Calculated properties

isolated slab with 8 metal-atom layers built from bulk P21/c Hf0.5Zr0.5O2 in the (-111) orientation, 44 Å² in-plane cell with alternate Hf and Zr layers, 4 O replaced by 4 × 2 F at each of the two surfaces; r2SCAN+rVV10 (remark: not checked against measurements); mean bond length of F bound to 1 cation (at the face with the lower vacuum level): 1.89 Å; mean Bader charge of F bound to 1 cation (at the face with the lower vacuum level): -0.65 e; mean bond length of F bound to 2 cations (at the face with the lower vacuum level): 2.14 Å; mean Bader charge of F bound to 2 cations (at the face with the lower vacuum level): -0.74 e; mean bond length of F bound to 3 cations (at the face with the lower vacuum level): 2.27 Å; mean Bader charge of F bound to 3 cations (at the face with the lower vacuum level): -0.77 e